antiparallel bilayer of WS2 on MoS2 with its upper layer shifted 5/12 of the cell's long diagonal from AbA AcA stacking, sites lettered from the bottom, anions in capitals, strained to a common lattice, AbA BaB is at 1/3 / r²SCAN+rVV10 (remark: not checked against measurements) / energy difference ΔE with respect to the AbA BaB stacking order 9.34 meV per unit cell / interlayer spacing d (between the facing atomic planes) 3.188 Å / electrostatic potential of the top vacuum region relative to the bottom one 29.3 mV